DFT results

When Cd2SSe in No. 115 (biaxially strained by -1.5% in the (001) plane) is calculated with Stillinger-Weber (force field), the energy relative to the unstrained cell is 3.995 meV/atom and the mean in-plane stress, positive in tension is -1.654 GPa.
We ran SevenNet-0 (machine-learned potential) on the zirconium nitride ZrN in No. 194 (uniaxial strain ∥ [0001]: -0.5%) and found that its energy relative to the unstrained cell is 0.414 meV/atom and its uniaxial stress, positive in tension is -2.086 GPa.
We ran PBE+D3(BJ) on 1T-HfS2 in P-3m1 (+3.38% shear strain between [1-100] and [11-20]) and found that its energy relative to the unstrained cell is 4.601 meV/atom and its shear stress is 2.027 GPa.
When the Ni-Cu-Al compound Ni2CuAl3 in No. 6 (biaxially strained by +0.75% in the (100) plane) is calculated with MACE-MPA-0 (machine-learned potential), the energy relative to the unstrained cell is 0.836 meV/atom and the mean in-plane stress, positive in tension is 1.378 GPa.
When ScGaN2 in P4/mmm (+1.6% uniaxial strain along [110], other dimensions held) is calculated with PET-MAD-S 1.6+D3(BJ) (machine-learned potential), the energy relative to the unstrained cell is 3.132 meV/atom and the uniaxial stress, positive in tension is 5.796 GPa.
When the scandium indium nitride Sc3InN4 in No. 166 (-4.5% [0001] uniaxial strain, lateral dimensions fixed) is calculated with PET-OMAD-S+D3(BJ) (machine-learned potential), the energy relative to the unstrained cell is 28.30 meV/atom and the uniaxial stress, positive in tension is -18.23 GPa.
We ran MACE-MPA-0 (machine-learned potential) on the palladium nickel silicide PdNiSi2 in No. 11 (+2% equibiaxial strain in (001), other strain components zero) and found that its energy relative to the unstrained cell is 10.64 meV/atom and its mean in-plane stress, positive in tension is 5.958 GPa.
We ran Stillinger-Weber (force field) on a two-dimensional crystal of Mo2W2Se3STe4 (biaxial strain ε∥ = +0.5%) and found that its energy relative to the unstrained cell is 0.622 meV/atom and its mean in-plane stress, positive in tension is 0.582 N/m.
We ran DFT-PBE on MgSnN2 in P3m1 (+1.6% biaxial strain in the (11-20) plane, other dimensions held) and found that its energy relative to the unstrained cell is 5.584 meV/atom and its mean in-plane stress, positive in tension is 3.925 GPa.
We ran MACE-MPA-0 (machine-learned potential) on WMo in Cmmm (-3.6% biaxial strain in the (001) plane) and found that its energy relative to the unstrained cell is 77.47 meV/atom and its mean in-plane stress, positive in tension is -23.85 GPa.
When the magnesium zinc oxide Mg2ZnO3 in No. 164 (uniaxial strain ∥ [0001]: +2%) is calculated with SevenNet-0 (machine-learned potential), the energy relative to the unstrained cell is 2.913 meV/atom and the uniaxial stress, positive in tension is 4.828 GPa.
When Ga2AlInN3P in No. 6 (biaxially strained by -2% in the (001) plane) is calculated with SevenNet-0 (machine-learned potential), the energy relative to the unstrained cell is 6.054 meV/atom and the mean in-plane stress, positive in tension is -3.341 GPa.
We ran r2SCAN+D3(BJ) on moschelite (HgI) in I4/mmm (-0.75% uniaxial strain along [100]) and found that its energy relative to the unstrained cell is 0.013 meV/atom and its uniaxial stress, positive in tension is -0.012 GPa.
We ran PET-OMat-S (machine-learned potential) on a two-dimensional crystal of WTaS2Se2 (+1.6% in-plane uniaxial strain perpendicular to the shortest lattice vector) and found that its energy relative to the unstrained cell is 2.086 meV/atom and its uniaxial stress, positive in tension is 1.313 N/m.
When scheelite WCaO4 (biaxially strained by -3% in the (001) plane) is calculated with PET-OMat-S (machine-learned potential), the energy relative to the unstrained cell is 13.90 meV/atom and the mean in-plane stress, positive in tension is -5.837 GPa.
When cristobalite-like GeSe2 in I-42d (-2.4% uniaxial strain along [100], other dimensions held) is calculated with DFT (LDA) (remark: doubtful: it includes the strain energy of another functional's geometry), the energy relative to the unstrained cell is -3.443 meV/atom.